We ran r2SCAN on substitutional As on the Si site at the Si-core 30° Shockley partial in the basal plane of SiC in P63mc (4H polytype, Burgers vector 1/3⟨1-100⟩, line along ⟨11-20⟩, glide plane (0001), core structure: glide set, with its core atoms paired along the line, one defect per 12.3 Å of line) and found that its shortest interatomic distance from As in the bulk crystal (charge state +1) is 1.92 Å and its net charge on the arsenic atom from Löwdin population analysis, for the bulk defect with total charge +1 is 1.20 e.

When As on Si's site at the 30° Shockley partial in Si in Fd-3m (Burgers vector 1/6⟨112⟩, line along ⟨110⟩, glide plane (111), core structure: glide set, with its core atoms paired along the line, one defect per 15.4 Å of line) is calculated with r2SCAN, the shortest interatomic distance from As in the bulk crystal (charge state +1) is 2.42 Å and the net charge on the arsenic atom from Löwdin population analysis, for the bulk defect with total charge +1 is 0.04 e.